Computed values

Crystal & Space group & Theory & Result \\
\hline
Cu$_{9}$S$_{8}$ & Fm$\bar{3}$m & r2SCAN & imaginary dielectric function ε$_{2}$ (interband only) at 3 eV 2.0; imaginary dielectric function ε$_{2}$ (interband only) at 5 eV 4.8 \\
Sn$_{2}$Ti$_{4}$CO & P$\bar{3}$m1 & r2SCAN & imaginary dielectric function ε$_{2}$ (interband only) at 3 eV 12; imaginary dielectric function ε$_{2}$ (interband only) at 5 eV 12 \\
IrRh$_{3}$ & P4/mmm & r2SCAN & imaginary dielectric function ε$_{2}$ (interband only) at 0.5 eV 130; imaginary dielectric function ε$_{2}$ (interband only) at 0.75 eV 70; imaginary dielectric function ε$_{2}$ (interband only) at 1 eV 55; imaginary dielectric function ε$_{2}$ (interband only) at 1.25 eV 50; imaginary dielectric function ε$_{2}$ (interband only) at 1.5 eV 48; imaginary dielectric function ε$_{2}$ (interband only) at 2 eV 34 \\
TaNiRhZn & F-43m & r2SCAN & imaginary dielectric function ε$_{2}$ (interband only) at 0.5 eV 145; imaginary dielectric function ε$_{2}$ (interband only) at 0.75 eV 65; imaginary dielectric function ε$_{2}$ (interband only) at 1 eV 38; imaginary dielectric function ε$_{2}$ (interband only) at 1.25 eV 15; imaginary dielectric function ε$_{2}$ (interband only) at 1.5 eV 16; imaginary dielectric function ε$_{2}$ (interband only) at 2 eV 21 \\
RhPt2Cu5 & I4/mmm & r2SCAN & imaginary dielectric function ε$_{2}$ (interband only) at 3 eV 11; imaginary dielectric function ε$_{2}$ (interband only) at 5 eV 5.1 \\
ordered CuSb$_{0.5}$As$_{0.5}$ & Amm2 & r2SCAN & imaginary dielectric function ε$_{2}$ (interband only) at 0.5 eV 81; imaginary dielectric function ε$_{2}$ (interband only) at 0.75 eV 36; imaginary dielectric function ε$_{2}$ (interband only) at 1 eV 25; imaginary dielectric function ε$_{2}$ (interband only) at 1.25 eV 16; imaginary dielectric function ε$_{2}$ (interband only) at 1.5 eV 17; imaginary dielectric function ε$_{2}$ (interband only) at 2 eV 9.5 \\
Au$_{2}$Y$_{3}$Si$_{4}$ & C2/m & r2SCAN & imaginary dielectric function ε$_{2}$ (interband only) at 0.5 eV 46; imaginary dielectric function ε$_{2}$ (interband only) at 0.75 eV 26; imaginary dielectric function ε$_{2}$ (interband only) at 1 eV 21; imaginary dielectric function ε$_{2}$ (interband only) at 1.25 eV 19; imaginary dielectric function ε$_{2}$ (interband only) at 1.5 eV 17; imaginary dielectric function ε$_{2}$ (interband only) at 2 eV 17 \\
Pd$_{2}$Ta$_{3}$ & I4/mmm & r2SCAN & imaginary dielectric function ε$_{2}$ (interband only) at 3 eV 21; imaginary dielectric function ε$_{2}$ (interband only) at 5 eV 13 \\
Y$_{8}$As$_{3}$PSe$_{4}$ & R$\bar{3}$m & r2SCAN & imaginary dielectric function ε$_{2}$ (interband only) at 3 eV 5.9; imaginary dielectric function ε$_{2}$ (interband only) at 5 eV 8.0 \\
Rh$_{8}$Sr$_{3}$B$_{6}$ & Fmmm & r2SCAN & imaginary dielectric function ε$_{2}$ (interband only) at 3 eV 11; imaginary dielectric function ε$_{2}$ (interband only) at 5 eV 7.0 \\
In$_{2}$HfSc & P4/mmm & r2SCAN & imaginary dielectric function ε$_{2}$ (interband only) at 3 eV 15; imaginary dielectric function ε$_{2}$ (interband only) at 5 eV 12 \\
Hg$_{3}$Sr & P6$_{3}$/mmc & r2SCAN & imaginary dielectric function ε$_{2}$ (interband only) at 0.5 eV 105; imaginary dielectric function ε$_{2}$ (interband only) at 0.75 eV 37; imaginary dielectric function ε$_{2}$ (interband only) at 1 eV 17; imaginary dielectric function ε$_{2}$ (interband only) at 1.25 eV 11; imaginary dielectric function ε$_{2}$ (interband only) at 1.5 eV 7.0; imaginary dielectric function ε$_{2}$ (interband only) at 2 eV 9.2 \\
SnCdSbAs & I2$_{1}$2$_{1}$2$_{1}$ & r2SCAN+rVV10 & imaginary dielectric function ε$_{2}$ (interband only) at 3 eV 13; imaginary dielectric function ε$_{2}$ (interband only) at 5 eV 9.9 \\
Ru$_{4}$NbHf$_{3}$ & Pmmm & r2SCAN & imaginary dielectric function ε$_{2}$ (interband only) at 3 eV 21; imaginary dielectric function ε$_{2}$ (interband only) at 5 eV 15 \\
NiSbS (nickel antimony sulfide) & P2$_{1}$3 & r2SCAN & imaginary dielectric function ε$_{2}$ (interband only) at 3 eV 19; imaginary dielectric function ε$_{2}$ (interband only) at 5 eV 8.5 \\
AlRu$_{5}$Zr$_{4}$ & P4/mmm & r2SCAN & imaginary dielectric function ε$_{2}$ (interband only) at 3 eV 22; imaginary dielectric function ε$_{2}$ (interband only) at 5 eV 14 \\